According to RPBE at r²SCAN's lattice, a complex of zirconium-site aluminum and hydrogen at an interstitial site in monoclinic ZrO<sub>2</sub> (q = -2, point group C1) has a shortest H–Zr bond length at the defect (72-site supercell, single k-point) of 1.969 angstrom and a mean Al–O distance over 4 neighbors of the defect Al atom in a 72-site cell with one k-point of 1.913 angstrom.